DFT results

* ReW2S3Se3 (space group No. 8), 2D form, 2 monolayers: HSE06+D3(BJ) (remark: doubtful) work function 3.74 eV
* delafossite CoPdO2 (space group No. 166), Ca replacing Co, substitution level 1/7: r²SCAN substitution energy -1.41 eV
* ZnCu5O8 (space group No. 216), neutral Zn on the Cu site (4-fold site), 28-atom supercell, elemental reference states: r²SCAN formation energy -2.25 eV
* ordered Cd0.25Zn0.125Hg0.625S0.75Se0.25 (space group No. 1): PBEsol+D3 (remark: doubtful: it includes the strain energy of another functional's geometry) energy of mixing from CdZn3S3Se and CdHg3S3Se in the Cm structure 4.126 meV/atom
* BaIrAlO6 (space group P312), neutral Ba interstitial, 54-atom cell: r²SCAN calculated gap between filled and empty levels 0.000 eV
* scandium(III) sulfide (space group No. 70), (001) surface plane, 5.5-Å-thick slab: r²SCAN electron affinity 3.72 eV
* Cu2ScYO4 (space group No. 164), (11-20) surface plane, 5.0-Å-thick slab: GGA-PBEsol surface energy 1.07 J/m2
* ordered W0.75Mo0.25Ge0.25Si1.75 (space group No. 44), Zr replacing W (next to 1 Ge and 9 Si), substitution level 1/9: HSE (remark: doubtful: it includes the strain energy of another functional's geometry) substitution energy 0.55 eV
* Y8Ge5Te (space group No. 82): HSE12 density of states within about 0.4 eV of the Fermi level 0.585 states/eV per atom
* PdRb2H4 (space group No. 139): GGA-PBEsol formation energy -0.31 eV/atom
* Cu2V (space group No. 139), (101) surface plane, 9.8-Å-thick slab: GGA-PBEsol work function 4.60 eV
* ZnCuSrGe2, (100) surface slab, about 9 Å thick, orientation given in the ordered crystal's axes, with cadmium in place of the outermost zinc: GGA-PBEsol density of states within about 0.2 eV of the Fermi level 0.528 states/eV per atom
* BaSr3Zn2 (space group P4mm), Zr substituting for Sr (13-fold site), 1 in 12: r²SCAN density of states within about 0.4 eV of the Fermi level 0.816 states/eV per atom
* ordered Y2ZnSn0.5Si0.5N4 (space group No. 8): r²SCAN (remark: doubtful: it includes the strain energy of another functional's geometry) formation energy -1.03 eV/atom
* ordered W0.25Mo0.75S0.5Se1.5 (space group No. 6): HSE calculated widest gap near the Fermi level 1.359 eV, calculated gap between filled and empty levels 1.359 eV
* Nb8Ge (space group No. 69), (010) surface plane, 9.7-Å-thick slab: r²SCAN density of states within about 0.2 eV of the Fermi level 0.987 states/eV per atom